Simulation summary

When a surface Ru atom (bonded to 9 Ru, and to Cl of the adsorbate; level with the adsorbate-free surface's top heavy atom; one of 3 alike) beside reacted ClF3 (split into Cl (on Ru) and 3 × F (on Ru)) on bare Ru(0001) (coverage 0.99 per nm²) is calculated with r²SCAN+rVV10 (remark: other products may be lower), the shortest bond length Ru-Ru is 2.55 Å, the longest bond length Ru-Ru is 2.73 Å and the bond length Ru-Cl (to the adsorbate) is 2.48 Å.